| Crystal | Space group | System | Functional | Remark | Result |
|---|---|---|---|---|---|
| BiNiPd$_{6}$ | P4/mmm, No. 123 | ε_[001] = +2%, uniaxial | MS-B86bl | - | net magnetic moment 0.3 μB per atom |
| Zn$_{2}$Cd$_{3}$MgSe$_{6}$ | P3m1, No. 156 | - | PET-OMAD-S+D3(BJ) (machine-learned potential) | - | lowest optical phonon at the zone centre (negative if imaginary) 19.80 cm⁻¹ |
| Hg$_{2}$PdTa | P4/mmm, No. 123 | using the ZrPdHg$_{2}$ cell parameters | r²SCAN | - | mean distance to the nearest neighbour 2.938 Å; mean distance from the Ta site to its 12 nearest neighbours 3.046 Å |
| BiSbSTe$_{2}$ | Cm, No. 8 | - | PET-OMat-S (machine-learned potential) | doubtful: it relaxed to a cell whose proportions differ from the given one's by over 8%; without LO-TO splitting | highest zone-center phonon frequency 304 cm⁻¹ |
| CaYCo | Cmcm | spins alternating (100) planes | r²SCAN | - | density of states within about 0.4 eV of the Fermi level 0.831 states/eV per atom; largest spin moment on one atom 1.389 μB; energy relative to the ferromagnetic start 0.45 meV per Co atom |
| Y4InS3 | I4/mmm | - | GGA-PBEsol | - | volume 23 Å³ per atom |
| La5Ag2Sn | I4/mcm | - | HSE06 | - | computed band gap 0.0 eV |
| Cu$_{3}$Ni$_{2}$ | Immm, No. 71 | +2% (100) biaxial strain | r²SCAN | doubtful | energy relative to the unstrained cell 8.120 meV/atom; mean in-plane stress, positive in tension 5.997 GPa |